DFT results

According to HSEsol, Ca1 Cd8 Mg7 Se8 Te8 (space group P1) has a theoretical SOC-corrected band gap of 1.61 eV, a crystal density of 4.71 g/cm3 and an energy relative to competing phases of 84 meV atom⁻¹. According to HSE06, In17AlMo3O36 (space group P1) has a theoretical SOC-corrected band gap of 3.72 eV, a crystal density of 6.83 g/cm3 and an energy relative to competing phases of 53 meV atom⁻¹. At the HSE06 level, Cu1 In4 Li3 Mg8 S16 (space group Cm) shows a theoretical SOC-corrected band gap of 2.94 eV. At the r2SCANh level, Sc7Al24SbN32 (space group Cmm2) shows a theoretical SOC-corrected band gap of 0.97 eV, a crystal density of 3.49 g/cm3 and an energy relative to competing phases of 247 meV atom⁻¹. At the HSE06 level, B144 Mg15 N16 Sr1 (space group R3m) shows a theoretical SOC-corrected band gap of 2.18 eV. According to HSE06, Al6 In17 O36 Y1 (space group P1) has a theoretical SOC-corrected band gap of 3.43 eV. According to HSEsol, Al8 Bi1 In3 Sb12 (space group P1) has a theoretical SOC-corrected band gap of 0.63 eV, a crystal density of 5.00 g/cm3 and an energy relative to competing phases of 49 meV atom⁻¹. According to r2SCANh, Ag40 Bi1 S32 Sb7 (space group Cm) has a theoretical SOC-corrected band gap of 1.54 eV, a crystal density of 6.23 g/cm3 and an energy relative to competing phases of 6 meV atom⁻¹. At the HSE06 level, Bi15 Mg32 O72 V1 (space group P3) shows a theoretical SOC-corrected band gap of 2.82 eV. At the r2SCANh level, Hg1 Mg12 O36 Zn23 (space group Cm) shows a theoretical SOC-corrected band gap of 2.63 eV, a crystal density of 5.00 g/cm3 and an energy relative to competing phases of 59 meV atom⁻¹. According to r2SCANh, Ga15 In1 Mo8 O48 (space group Fmm2) has a theoretical SOC-corrected band gap of 1.88 eV, a crystal density of 6.02 g/cm3 and an energy relative to competing phases of 84 meV atom⁻¹. At the HSE06 level, Cs7RbMg4(SeO4)8·24H2O (space group P1) shows a theoretical SOC-corrected band gap of 6.18 eV. At the r2SCANh level, ZrBe16Ge7Si8P32 (space group I-4) shows a theoretical SOC-corrected band gap of 1.81 eV, a crystal density of 2.96 g/cm3 and an energy relative to competing phases of 37 meV atom⁻¹. At the HSE06 level, In8 P8 S8 Sn1 Zn7 (space group P1) shows a theoretical SOC-corrected band gap of 2.02 eV, a crystal density of 4.40 g/cm3 and an energy relative to competing phases of 76 meV atom⁻¹. According to r2SCANh, Cd8 Ga8 O1 P8 S7 (space group P1) has a theoretical SOC-corrected band gap of 1.95 eV, a crystal density of 4.63 g/cm3 and an energy relative to competing phases of 59 meV atom⁻¹. According to HSE06+D3, B31 In1 N32 (space group Imm2) has a theoretical SOC-corrected band gap of 5.50 eV, a crystal density of 2.58 g/cm3 and an energy relative to competing phases of 130 meV atom⁻¹. According to r2SCANh, Mg8HgCd3Zn4S16 (space group I-4m2) has a theoretical SOC-corrected band gap of 3.23 eV, a crystal density of 3.49 g/cm3 and an energy relative to competing phases of 24 meV atom⁻¹. According to HSE06, Ca4TiSn3Si4O20 (space group P-1) has a theoretical SOC-corrected band gap of 5.19 eV. According to r2SCANh, Al15 N16 O16 Sb1 Zn16 (space group Cm) has a theoretical SOC-corrected band gap of 2.85 eV, a crystal density of 4.78 g/cm3 and an energy relative to competing phases of 44 meV atom⁻¹. At the r2SCANh level, Ba7 Mg1 O32 Sn12 (space group Cm) shows a theoretical SOC-corrected band gap of 3.44 eV, a crystal density of 5.81 g/cm3 and an energy relative to competing phases of 74 meV atom⁻¹. According to HSE06, MgZn7In8P8S8 (space group P1) has a theoretical SOC-corrected band gap of 1.72 eV, a crystal density of 4.25 g/cm3 and an energy relative to competing phases of 67 meV atom⁻¹. At the r2SCANh level, Cu16 Ga16 S15 Se1 Te16 (space group P1) shows a theoretical SOC-corrected band gap of 1.54 eV, a crystal density of 5.41 g/cm3 and an energy relative to competing phases of 38 meV atom⁻¹. At the r2SCANh level, Ag8 B1 Ga7 S8 Se8 (space group P1) shows a theoretical SOC-corrected band gap of 1.96 eV, a crystal density of 5.24 g/cm3 and an energy relative to competing phases of 23 meV atom⁻¹. According to r2SCANh, C1 Ge7 O40 Sn24 (space group P1) has a theoretical SOC-corrected band gap of 2.40 eV, a crystal density of 5.55 g/cm3 and an energy relative to competing phases of 141 meV atom⁻¹. According to r2SCANh, Ba8 O48 Sn1 Sr8 Ti15 (space group I4mm) has a theoretical SOC-corrected band gap of 3.16 eV, a crystal density of 5.70 g/cm3 and an energy relative to competing phases of 6 meV atom⁻¹. At the r2SCANh level, Bi1 Cd8 Ga8 P7 S8 (space group P1) shows a theoretical SOC-corrected band gap of 1.71 eV, a crystal density of 4.82 g/cm3 and an energy relative to competing phases of 45 meV atom⁻¹. According to HSE06, Bi15 Mg32 O72 P1 (space group P3) has a theoretical SOC-corrected band gap of 2.65 eV. According to r2SCAN+U, Co5 Hg1 O42 Si12 Sr12 (space group P1) has a theoretical SOC-corrected band gap of 3.01 eV. According to r2SCANh, As12 Be8 P4 Sn7 Ti1 (space group P1) has a theoretical SOC-corrected band gap of 1.26 eV, a crystal density of 4.81 g/cm3 and an energy relative to competing phases of 61 meV atom⁻¹. At the r2SCANh level, In7 O28 Sc1 Si8 (space group C2) shows a theoretical SOC-corrected band gap of 4.78 eV, a crystal density of 4.85 g/cm3 and an energy relative to competing phases of 1 meV atom⁻¹. At the HSE06 level, Bi25 O40 V1 (space group C2) shows a theoretical SOC-corrected band gap of 2.67 eV. At the r2SCANh level, Mg16 Po1 S8 Se15 Zn8 (space group P1) shows a theoretical SOC-corrected band gap of 3.06 eV, a crystal density of 3.67 g/cm3 and an energy relative to competing phases of 42 meV atom⁻¹.